Relaxed structures from a DFT study of interstitial Cu at the threading mixed (a+c) dislocation in ZnO (P63mc)

They can include metastable forms and reference structures, such as a clean host or a free molecule. Learned potentials proposed many of the starting structures, and made any amorphous part.

The defect in the dipole's cell (CuO336Zn336, charge +1), relaxed in r2SCAN:
673
Lattice="19.4025 -19.5811 2.2742 19.1206 19.5811 -3.3933 0 0 10.4225" pbc="T T T"
O 21.896 9.304 -1.968
O 17.098 12.112 -2.017
O 23.552 12.131 -1.997
O 15.599 15 -1.956
O 20.345 12.11 -1.936
Zn 28.348 7.526 -1.751
O 18.891 14.921 -1.827
O 22.132 14.931 -1.826
Zn 13.818 10.285 -1.664
Zn 26.721 10.269 -1.613
O 17.662 17.723 -1.602
O 20.876 17.717 -1.61
Zn 15.463 13.073 -1.466
Zn 26.888 4.747 -1.364
Zn 25.153 7.493 -1.425
Zn 17.021 10.214 -1.433
Zn 23.512 10.267 -1.394
Zn 25.178 13.069 -1.411
Zn 18.69 7.422 -1.319
Zn 21.948 7.462 -1.286
Zn 20.277 10.232 -1.337
Zn 18.714 13.019 -1.306
Zn 21.959 13.045 -1.291
Zn 17.255 15.82 -1.179
Zn 20.508 4.67 -1.111
Zn 23.732 4.689 -1.146
Zn 20.518 15.826 -1.131
Zn 28.892 2.101 -0.997
Zn 35.825 0.885 -0.932
Zn 25.716 1.936 -0.882
Zn 19.285 18.617 -0.886
Zn 19.345 1.907 -0.83
Zn 22.537 1.907 -0.832
Zn 30.665 -0.48 -0.673
Zn 32.762 1.131 -0.721
O 32.931 4.748 -0.619
Zn 24.516 -0.891 -0.516
Zn 27.677 -0.835 -0.529
O 8.46 1.947 -0.527
O 11.656 1.891 -0.546
Zn 34.632 3.747 -0.365
O 7.23 4.713 -0.295
Zn 26.574 -3.667 -0.156
Zn 13.01 0.56 -0.233
O 31.704 -4.408 -0.117
O 10.559 4.63 -0.137
O 9.037 7.484 -0.091
Zn 29.88 -3.578 0.037
Zn 3.671 0.917 0.027
Zn 6.86 0.934 0.002
Zn 10.034 0.88 -0.013
Zn 17.032 -3.74 0.143
O 29.888 4.785 0.074
O 10.699 10.326 0.054
Zn 28.381 -6.438 0.163
Zn 5.6 3.738 0.24
O 12.311 7.392 0.16
O 28.272 7.538 0.213
Zn 8.843 3.717 0.297
O 13.959 4.409 0.341
O 13.869 10.312 0.33
Zn 31.571 3.943 0.438
Zn 7.373 6.545 0.429
O 26.661 10.301 0.355
Zn 31.622 -6.338 0.476
Zn 12.13 3.574 0.503
O 15.472 7.367 0.475
O 25.119 7.49 0.543
O 15.505 13.117 0.523
O 12.349 -4.719 0.634
O 26.849 4.712 0.601
Zn 10.601 6.471 0.595
O 17.054 10.236 0.554
O 20.278 10.248 0.642
O 23.481 10.289 0.579
O 25.12 13.12 0.562
Zn 15.583 -6.565 0.686
O 33.841 -1.734 0.689
Zn 29.95 6.659 0.652
O 18.716 7.41 0.666
O 21.946 7.451 0.69
O 18.719 13.058 0.676
O 21.93 13.086 0.686
O 10.744 -7.48 0.799
O 17.246 4.553 0.766
O 23.739 4.651 0.828
Zn 12.234 9.281 0.79
Zn 28.332 9.399 0.82
O 17.266 15.887 0.811
Zn 33.337 -3.659 0.89
O 20.527 4.627 0.873
Zn 13.827 6.327 0.927
O 20.492 15.886 0.852
Zn 14.015 -9.334 0.95
Zn 14.05 -3.911 1.042
O 35.79 0.992 1.049
O 28.959 1.966 0.987
Zn 13.802 12.196 0.962
O 22.574 1.851 1.148
O 25.771 1.864 1.088
Zn 26.771 6.606 1.087
Zn 15.4 9.266 1.065
Zn 25.119 9.361 1.127
O 19.249 18.69 1.091
O 7.587 -7.457 1.181
Zn 12.425 -6.579 1.219
O 9.294 -4.684 1.203
O 32.646 1.301 1.187
O 16.165 1.719 1.169
O 19.371 1.834 1.155
Zn 28.477 3.847 1.167
Zn 17.073 6.474 1.245
Zn 18.654 9.3 1.243
Zn 17.069 12.103 1.203
Zn 23.562 12.137 1.241
O 30.635 -0.561 1.28
Zn 15.578 3.625 1.345
Zn 23.574 6.547 1.319
Zn 21.905 9.331 1.267
Zn 20.335 12.106 1.294
Zn 15.571 14.942 1.254
Zn 10.819 -9.326 1.407
O 27.692 -0.926 1.434
Zn 35.512 -0.937 1.428
Zn 20.341 6.529 1.367
Zn 18.879 14.885 1.397
Zn 22.121 14.909 1.407
O 6.196 -4.63 1.462
O 11.327 -1.946 1.505
O 14.919 -1.385 1.54
O 18.122 -1.021 1.549
O 21.344 -0.96 1.49
O 24.548 -0.953 1.463
Zn 18.891 3.729 1.545
Zn 25.356 3.756 1.487
O 8.165 -1.82 1.645
Zn 32.524 -0.69 1.65
Zn 22.149 3.742 1.574
O 34.55 3.862 1.585
Zn 17.668 17.655 1.625
Zn 20.864 17.676 1.621
Zn 9.248 -6.565 1.699
O 4.964 -1.831 1.742
O 12.968 0.588 1.722
Zn 10.944 -3.833 1.756
O 23.361 -3.747 1.783
O 26.627 -3.74 1.834
Zn 27.42 0.998 1.773
Zn 30.714 1.504 1.831
O 20.141 -3.756 1.858
Zn 17.817 0.905 1.915
Zn 20.982 0.946 1.89
Zn 24.186 0.951 1.858
Zn 34.308 1.952 1.935
O 23.367 -14.876 1.959
O 21.911 -6.542 2.033
O 25.153 -6.532 2.007
O 29.961 -3.653 2.037
O 3.686 0.961 2.007
O 6.885 0.986 1.981
O 10.052 0.956 1.958
O 20.149 -14.884 2.051
O 21.908 -12.11 2.118
O 25.155 -12.091 2.081
O 23.576 -9.321 2.101
O 26.839 -9.295 2.141
O 28.425 -6.471 2.149
O 16.971 -3.882 2.103
Zn 7.819 -3.708 2.079
Zn 29.345 -1.751 2.13
Zn 14.851 0.63 2.09
O 20.348 -9.339 2.214
O 18.7 -6.589 2.228
Zn 4.625 -3.717 2.222
Zn 22.955 -1.851 2.208
Zn 26.144 -1.845 2.217
O 5.62 3.785 2.223
O 16.989 -14.833 2.279
O 18.699 -12.091 2.303
Zn 19.763 -1.857 2.267
Zn 13.043 -1.448 2.327
Zn 9.824 -0.967 2.333
O 31.387 3.664 2.305
O 8.884 3.785 2.286
Zn 19.885 -18.7 2.359
Zn 16.582 -1.972 2.364
Zn 6.587 -0.917 2.419
O 7.393 6.585 2.411
O 17.122 -9.329 2.495
O 31.681 -6.321 2.478
Zn 21.77 -4.643 2.525
Zn 24.987 -4.63 2.498
Zn 3.368 -0.935 2.473
O 12.213 3.678 2.506
Zn 21.785 -15.874 2.553
O 15.494 -6.546 2.65
Zn 28.284 -4.551 2.63
Zn 33.061 4.654 2.598
O 10.642 6.509 2.582
O 29.862 6.549 2.616
Zn 18.607 -15.894 2.697
Zn 23.547 -13.052 2.68
O 15.493 -12.08 2.652
Zn 25.208 -10.231 2.733
Zn 23.542 -7.44 2.677
Zn 26.781 -7.406 2.716
Zn 18.635 -4.689 2.705
Zn 11.734 1.744 2.673
Zn 2.098 1.858 2.741
Zn 5.295 1.888 2.7
Zn 8.498 1.879 2.705
Zn 20.338 -13.069 2.789
Zn 21.99 -10.261 2.778
Zn 28.445 -10.225 2.833
Zn 20.357 -7.467 2.797
O 12.277 9.287 2.785
O 28.261 9.331 2.785
O 13.926 -9.305 2.915
Zn 30.033 -7.357 2.919
O 13.852 -3.666 2.898
O 33.409 -3.565 2.898
Zn 7.248 4.681 2.93
O 13.881 6.327 2.93
Zn 18.791 -10.25 2.975
O 13.855 12.199 2.962
Zn 17.168 -13.036 3.053
O 12.322 -12.05 3.124
Zn 17.171 -7.462 3.094
Zn 31.595 -4.409 3.063
O 28.349 3.728 3.135
Zn 10.54 4.585 3.075
O 26.696 6.526 3.057
Zn 9.012 7.474 3.128
O 15.441 9.251 3.061
O 25.079 9.321 3.096
O 12.335 -6.505 3.187
Zn 15.508 -4.656 3.195
O 17.108 6.435 3.234
O 18.672 9.282 3.226
O 21.896 9.304 3.242
O 17.097 12.112 3.194
O 23.553 12.13 3.214
Zn 15.602 -10.236 3.327
Zn 30.035 4.717 3.261
O 20.337 6.483 3.347
O 23.535 6.488 3.294
Zn 10.657 10.325 3.269
O 20.345 12.108 3.274
O 15.596 14.997 3.256
O 10.738 -9.28 3.374
O 35.487 -0.858 3.405
O 15.643 3.546 3.351
Zn 12.245 7.377 3.369
Zn 28.349 7.502 3.447
O 18.893 14.915 3.384
O 22.134 14.929 3.385
Zn 13.999 -12.989 3.5
O 18.899 3.66 3.534
O 25.283 3.662 3.459
Zn 13.841 4.405 3.521
Zn 13.816 10.287 3.545
Zn 14.009 -7.457 3.558
O 32.503 -0.597 3.603
O 22.114 3.668 3.554
Zn 26.725 10.261 3.596
O 17.683 17.711 3.609
O 20.885 17.711 3.603
O 9.164 -6.5 3.667
O 10.805 -3.703 3.719
Zn 15.41 7.356 3.688
Zn 15.461 13.072 3.747
Zn 12.416 -10.203 3.779
O 24.117 0.864 3.837
O 27.322 0.894 3.757
O 30.601 1.292 3.815
Zn 25.148 7.494 3.785
Zn 17.02 10.213 3.778
Zn 23.512 10.267 3.817
Zn 25.18 13.066 3.799
Zn 12.512 -4.668 3.883
Zn 33.885 -1.889 3.928
O 17.775 0.831 3.891
O 20.936 0.866 3.868
O 34.223 2.076 3.901
Zn 26.867 4.757 3.866
Zn 18.688 7.422 3.892
Zn 21.944 7.462 3.924
Zn 20.276 10.231 3.874
Zn 18.714 13.015 3.906
Zn 21.959 13.043 3.921
Zn 10.842 -7.44 4.046
O 14.772 0.574 4.049
Zn 17.203 4.607 3.975
Zn 17.255 15.813 4.029
O 7.731 -3.631 4.051
O 29.261 -1.9 4.129
Zn 28.846 2.099 4.103
Zn 20.502 4.671 4.099
Zn 23.719 4.689 4.064
Zn 20.518 15.822 4.079
O 4.569 -3.653 4.199
O 19.714 -1.933 4.245
O 22.913 -1.922 4.188
O 26.113 -1.919 4.199
O 19.881 -18.641 4.339
O 16.587 -2.1 4.34
O 12.96 -1.32 4.29
O 9.735 -0.877 4.32
Zn 30.729 -0.707 4.31
Zn 35.779 0.889 4.275
Zn 32.521 1.289 4.344
Zn 25.719 1.916 4.294
Zn 19.298 18.614 4.325
Zn 7.63 -7.446 4.428
O 6.515 -0.842 4.399
Zn 16.144 1.855 4.379
Zn 19.342 1.907 4.378
Zn 22.532 1.907 4.371
O 21.786 -15.828 4.531
Zn 9.328 -4.713 4.451
O 21.712 -4.689 4.499
O 24.962 -4.67 4.482
O 3.315 -0.868 4.452
O 28.292 -4.601 4.629
O 32.974 4.833 4.554
O 18.582 -15.833 4.67
O 23.544 -13.017 4.657
O 25.208 -10.214 4.712
O 23.517 -7.449 4.654
O 26.792 -7.413 4.703
O 18.539 -4.751 4.671
Zn 6.194 -4.65 4.702
Zn 11.247 -2.072 4.747
Zn 21.318 -0.888 4.717
Zn 24.507 -0.884 4.696
Zn 27.677 -0.84 4.67
O 2.039 1.916 4.716
O 5.247 1.944 4.677
O 8.46 1.946 4.683
O 11.657 1.89 4.665
O 20.31 -13.035 4.762
O 21.961 -10.245 4.751
O 28.475 -10.207 4.821
O 20.294 -7.482 4.765
Zn 14.889 -1.302 4.772
Zn 18.103 -0.909 4.771
Zn 34.624 3.77 4.815
O 18.733 -10.244 4.942
O 30.089 -7.355 4.919
Zn 8.13 -1.873 4.877
O 7.23 4.71 4.915
O 17.11 -13 5.017
Zn 23.334 -3.687 5.007
Zn 26.578 -3.68 5.041
Zn 4.941 -1.868 4.973
Zn 13.01 0.559 4.979
Zn 18.322 -17.735 5.121
O 17.076 -7.501 5.06
O 31.692 -4.394 5.094
Zn 20.139 -3.676 5.09
O 10.559 4.628 5.074
O 9.036 7.479 5.12
Zn 23.41 -14.909 5.192
Zn 25.134 -6.489 5.239
O 15.349 -4.766 5.15
Zn 3.667 0.917 5.237
Zn 6.859 0.933 5.213
Zn 10.034 0.879 5.198
O 29.831 4.813 5.243
Zn 20.221 -14.924 5.291
Zn 25.164 -12.096 5.311
O 15.516 -10.261 5.292
Zn 23.585 -9.297 5.335
Zn 21.916 -6.491 5.269
Zn 29.866 -3.565 5.265
O 10.7 10.315 5.265
Zn 21.949 -12.114 5.357
Zn 26.82 -9.281 5.366
Zn 28.382 -6.446 5.367
Zn 17.032 -3.742 5.354
O 12.311 7.389 5.371
O 28.244 7.557 5.414
Zn 17.105 -14.882 5.534
O 13.9 -13.038 5.461
Zn 18.776 -12.102 5.548
Zn 20.387 -9.313 5.457
O 13.899 -7.511 5.522
Zn 18.738 -6.531 5.472
Zn 5.6 3.736 5.45
Zn 8.843 3.715 5.508
O 13.87 10.307 5.54
Zn 31.58 4.221 5.619
O 13.958 4.409 5.551
Zn 7.373 6.542 5.64
O 26.653 10.309 5.564
O 12.323 -10.261 5.745
Zn 17.193 -9.332 5.737
Zn 31.619 -6.331 5.681
Zn 12.13 3.572 5.714
O 15.47 7.366 5.686
O 15.503 13.118 5.736
O 12.345 -4.726 5.844
O 26.829 4.726 5.832
Zn 10.601 6.468 5.806
Zn 29.921 6.695 5.837
O 25.105 7.498 5.754
O 17.053 10.238 5.766
O 23.476 10.293 5.79
O 25.116 13.124 5.773
Zn 15.591 -12.117 5.885
Zn 15.582 -6.573 5.897
O 33.881 -1.746 5.921
O 18.712 7.413 5.877
O 21.938 7.455 5.9
O 20.275 10.251 5.853
O 18.717 13.061 5.888
O 21.927 13.089 5.898
O 10.744 -7.489 6.011
O 17.241 4.554 5.976
O 23.716 4.659 6.038
Zn 12.236 9.276 6.001
Zn 28.325 9.413 6.03
O 17.26 15.889 6.02
Zn 33.33 -3.656 6.098
O 28.706 2.015 6.099
O 20.516 4.63 6.084
Zn 13.826 6.326 6.139
O 20.488 15.888 6.063
Zn 14.012 -9.345 6.158
Zn 14.047 -3.922 6.249
Zn 13.805 12.189 6.175
O 30.721 -0.981 6.343
Cu 29.751 0.565 6.332
O 35.846 0.968 6.254
O 32.696 1.293 6.343
O 25.682 1.864 6.279
Zn 26.757 6.623 6.305
Zn 15.401 9.264 6.277
Zn 25.114 9.368 6.338
O 19.235 18.691 6.305
Zn 12.43 -12.096 6.376
O 7.589 -7.463 6.392
Zn 12.423 -6.586 6.43
O 9.295 -4.687 6.414
O 16.159 1.721 6.379
O 19.357 1.835 6.364
O 22.538 1.855 6.354
Zn 28.482 3.912 6.405
Zn 17.068 12.104 6.414
Zn 17.071 6.475 6.457
Zn 23.564 6.553 6.532
Zn 18.653 9.302 6.454
Zn 21.902 9.335 6.478
Zn 20.333 12.108 6.506
Zn 23.56 12.141 6.453
Zn 15.566 14.946 6.463
Zn 10.818 -9.336 6.615
Zn 15.574 3.626 6.556
Zn 20.335 6.531 6.579
Zn 18.874 14.889 6.608
Zn 22.118 14.912 6.618
O 6.197 -4.633 6.673
O 11.328 -1.949 6.716
O 21.345 -0.958 6.702
Zn 35.542 -0.951 6.653
O 24.551 -0.949 6.68
O 27.733 -0.915 6.672
Zn 25.329 3.761 6.686
O 14.922 -1.38 6.752
O 18.123 -1.019 6.76
Zn 32.555 -0.667 6.84
Zn 18.883 3.73 6.757
Zn 22.133 3.745 6.788
O 34.554 3.874 6.776
Zn 17.648 17.656 6.838
Zn 20.856 17.677 6.831
Zn 9.249 -6.57 6.909
O 8.167 -1.823 6.857
O 12.966 0.586 6.934
Zn 10.944 -3.836 6.967
O 23.361 -3.748 6.992
O 26.624 -3.75 7.037
O 4.968 -1.833 6.953
O 18.243 -17.667 7.095
O 20.143 -3.754 7.068
Zn 17.807 0.905 7.127
Zn 20.959 0.944 7.103
Zn 24.123 0.945 7.076
Zn 27.239 1.007 7.055
Zn 34.39 1.952 7.084
O 23.367 -14.879 7.169
O 21.911 -6.542 7.244
O 25.151 -6.535 7.22
O 3.696 0.959 7.216
O 6.889 0.984 7.191
O 10.053 0.955 7.169
O 20.15 -14.887 7.262
O 21.91 -12.111 7.329
O 25.154 -12.097 7.291
O 23.576 -9.323 7.312
O 16.972 -3.879 7.314
Zn 7.82 -3.71 7.29
O 29.932 -3.741 7.282
Zn 14.848 0.631 7.303
O 20.351 -9.336 7.425
O 26.835 -9.31 7.35
O 18.704 -6.582 7.438
O 28.415 -6.512 7.355
Zn 4.627 -3.719 7.432
Zn 22.953 -1.856 7.418
Zn 26.145 -1.86 7.407
O 5.623 3.785 7.434
O 17.002 -14.825 7.497
O 18.709 -12.085 7.514
Zn 19.762 -1.856 7.477
Zn 29.337 -1.874 7.466
Zn 13.046 -1.453 7.538
Zn 9.826 -0.969 7.544
Zn 31.29 1.966 7.475
O 8.886 3.785 7.497
O 31.42 3.882 7.479
Zn 19.87 -18.696 7.564
Zn 16.583 -1.97 7.574
Zn 6.59 -0.917 7.63
O 7.393 6.585 7.623
O 17.134 -9.313 7.703
O 31.683 -6.342 7.684
Zn 21.769 -4.643 7.736
Zn 24.981 -4.634 7.711
Zn 3.374 -0.936 7.684
O 12.214 3.677 7.718
Zn 21.785 -15.876 7.763
O 15.524 -12.044 7.85
Zn 28.243 -4.614 7.845
O 10.643 6.509 7.793
O 29.856 6.59 7.803
Zn 18.608 -15.9 7.904
Zn 23.546 -13.055 7.891
Zn 25.203 -10.24 7.945
Zn 23.539 -7.443 7.888
Zn 26.767 -7.427 7.932
O 15.495 -6.54 7.861
Zn 18.636 -4.684 7.916
Zn 11.734 1.744 7.885
Zn 5.301 1.888 7.911
Zn 8.5 1.879 7.916
Zn 33.174 4.723 7.865
Zn 20.341 -13.072 7.999
Zn 21.99 -10.262 7.989
Zn 28.444 -10.231 8.044
Zn 20.357 -7.465 8.008
Zn 2.112 1.858 7.952
O 12.277 9.287 7.997
O 28.259 9.346 7.996
O 13.928 -9.298 8.124
Zn 30.034 -7.369 8.131
O 13.85 -3.663 8.103
O 33.394 -3.572 8.108
Zn 7.25 4.681 8.142
O 13.882 6.327 8.142
Zn 18.795 -10.245 8.185
O 13.857 12.196 8.176
Zn 17.178 -13.027 8.263
O 12.325 -12.039 8.344
Zn 17.176 -7.45 8.305
Zn 31.595 -4.439 8.279
Zn 10.541 4.585 8.286
O 26.709 6.528 8.275
Zn 9.013 7.475 8.34
O 15.442 9.25 8.272
O 25.081 9.32 8.308
O 12.334 -6.5 8.398
Zn 15.508 -4.649 8.405
O 28.406 3.715 8.365
O 17.111 6.434 8.446
O 18.674 9.282 8.438
Zn 15.615 -10.208 8.538
Zn 30.018 4.813 8.549
O 23.54 6.487 8.507
Zn 10.656 10.326 8.48
O 10.733 -9.273 8.583
O 35.453 -0.858 8.63
O 15.646 3.546 8.563
O 20.341 6.483 8.559
Zn 12.245 7.377 8.58
Zn 14.038 -12.915 8.708
O 18.904 3.661 8.747
O 25.298 3.662 8.662
Zn 13.843 4.405 8.734
Zn 14.009 -7.45 8.768
O 32.409 -0.59 8.803
O 22.125 3.668 8.77
O 9.162 -6.497 8.877
O 10.804 -3.701 8.931
Zn 15.412 7.355 8.9
Zn 12.415 -10.186 8.989
O 27.362 0.933 9.018
Zn 12.514 -4.664 9.095
Zn 33.82 -1.884 9.115
O 17.779 0.832 9.104
O 20.942 0.867 9.082
O 24.135 0.87 9.057
O 34.286 2.079 9.055
O 30.761 1.519 9.249
Zn 17.206 4.607 9.187
Zn 10.84 -7.434 9.257
O 7.73 -3.629 9.262
O 14.773 0.576 9.262
O 4.567 -3.651 9.41
O 22.918 -1.92 9.397
O 26.127 -1.914 9.388
O 29.34 -1.833 9.425
O 19.904 -18.647 9.544
O 19.716 -1.932 9.455
O 12.96 -1.32 9.501
O 9.734 -0.876 9.531
Zn 7.627 -7.439 9.639
O 16.588 -2.098 9.55
O 6.513 -0.84 9.611
Zn 16.146 1.855 9.592
O 21.792 -15.828 9.742
Zn 9.327 -4.711 9.662
O 21.713 -4.687 9.71
O 24.965 -4.662 9.694
O 3.309 -0.867 9.664
O 28.289 -4.59 9.841
O 18.594 -15.835 9.88
O 23.546 -13.015 9.869
O 25.209 -10.212 9.925
O 23.518 -7.446 9.865
O 26.794 -7.409 9.918
O 18.54 -4.749 9.883
Zn 6.192 -4.647 9.913
Zn 21.321 -0.889 9.929
O 2.045 1.917 9.928
O 5.248 1.946 9.889
O 20.313 -13.033 9.973
O 21.962 -10.243 9.962
O 28.474 -10.205 10.033
O 20.294 -7.48 9.977
Zn 11.247 -2.07 9.958
Zn 14.889 -1.301 9.983
Zn 18.105 -0.909 9.983
O 30.086 -7.352 10.132
Zn 8.129 -1.871 10.088
O 17.111 -12.996 10.229
O 18.733 -10.242 10.154
Zn 23.333 -3.685 10.222
Zn 4.937 -1.866 10.184
Zn 18.36 -17.737 10.333
O 17.076 -7.495 10.271
Zn 20.14 -3.675 10.303
Zn 23.415 -14.908 10.404
O 15.347 -4.76 10.36
Zn 20.23 -14.922 10.503
Zn 25.165 -12.094 10.523
O 15.52 -10.248 10.503
Zn 23.586 -9.294 10.547
Zn 21.917 -6.489 10.481
Zn 25.134 -6.484 10.45
Zn 21.951 -12.112 10.569
Zn 26.821 -9.279 10.58
Zn 17.121 -14.882 10.737
O 13.915 -13.006 10.669
Zn 20.389 -9.312 10.668
O 13.9 -7.503 10.731
Zn 18.74 -6.528 10.685
Zn 18.78 -12.1 10.759
O 12.325 -10.242 10.953
Zn 17.199 -9.324 10.952
Zn 15.612 -12.094 11.112
Zn 12.434 -12.074 11.582
O 18.267 -17.664 12.305
